Formula, Symmetry, Method, Result
Rb₂PbCuF₆ (rubidium lead copper fluoride), #87, r2SCAN shifted to the HSE06 gap, ordinary refractive index at 589 nm 1.63; nc(589 nm) 1.57
KNa4GaO4, Pbca, r2SCAN shifted to the HSE06 gap, na(589 nm) 1.67; index of refraction for b-polarized light (589 nm) 1.66; nc(589 nm) 1.68